Calculated properties

harmonic transition-state theory on optB88-vdW//rev-vdW-DF2 run on the reaction Si2H6* → SiH3SiH2* + H* on Si-terminated MnP-type RhSi(011) (axes b < a < c) (remark: the same calculation in rev-vdW-DF2 missed its lab check on barriers; no saddle, as the path falls straight to the products) finished: log10 of the forward rate constant in s⁻¹ (200 °C) = 12.3, log10 of the forward rate constant in s⁻¹ (300 °C) = 12.5, log10 of the forward rate constant in s⁻¹ (400 °C) = 12.5, log10 of the reaction probability per collision from the gas (300 °C) = 0.0
B3LYP-D4/C-PCM run on the first intermediate in the aqueous cleavage of the Si-N bond of Si(CH3)(NH2)2-NHSiH3 (a cluster model of SiCN) by acid hydrolysis with H3O⁺, 3 further explicit waters, etchant at 1 mol/L, associative path; at this point: adduct finished: Si-N distance (bond to the leaving group) = 1.735 Å, Si-O distance (new bond) = 1.938 Å, angle between the new bond and the bond to the leaving group = 88 degrees
rev-vdW-DF2//r²SCAN+rVV10 run on methylated a-SiO2 (SiOCH model) with 2.8 Si-CH3 and 1.4 OH per nm², reaction FC6H4NH2 → C6H5FN* + H* (by N-H scission, opening one of the surface's Si-O bonds), 1.45 nm² supercell (remark: r2SCAN+rVV10 missed its lab check on barriers; one patch of a glass that a learned potential made; the slab may have a lower form) finished: activation barrier (from the adsorbed state) = 1.53 eV, transition-state energy (relative to the separated reactants) = 0.62 eV
r²SCAN+rVV10 run on RuAl(110) with 1.0 F per nm² on its terrace, etch step *AlF + *F → AlF2(g) (the Al is an adatom, and takes F from the terrace), 1.00 nm² surface cell (remark: not checked against measurements; r2SCAN+rVV10's magnetism here may be an artefact) finished: reaction energy (to the adsorbed products, before desorption) = -0.34 eV